Q: What does r²SCAN give for Sr3Mg4Pt4 (space group Immm)?
A: The wavelength of the reflectance dip is 470 nm and the reflectance at the dip minimum is 44 %.

Task: estimate the r²SCAN result for WRuB₄ (space group P6̄m2).
Answer: wavelength of the reflectance dip 570 nm and reflectance at the dip minimum 40 %

Task: estimate the r²SCAN result for NaZn13-type LaCu₁₃.
Answer: wavelength of the reflectance dip 510 nm and reflectance at the dip minimum 56 %

Q: What does r²SCAN give for ScPd₅ (space group Cmmm)?
A: The wavelength of the reflectance dip is 600 nm and the reflectance at the dip minimum is 50 %.

Q: What does r²SCAN give for Ba2Zn4Ga3Ge (space group P-4m2)?
A: The wavelength of the reflectance dip is 480 nm and the reflectance at the dip minimum is 51 %.

Q: What does r²SCAN give for SrHfCu4Al2 (space group P-6m2)?
A: The wavelength of the reflectance dip is 620 nm and the reflectance at the dip minimum is 49 %.

Q: What does r2SCAN+rVV10 give for Y₈PtTe₄Se₃ (space group R3̄m)?
A: The wavelength of the reflectance dip is 400 nm and the reflectance at the dip minimum is 21 %.

Q: What does r²SCAN give for Y₃RuIn₂ (space group Cmmm)?
A: The wavelength of the reflectance dip is 540 nm and the reflectance at the dip minimum is 48 %.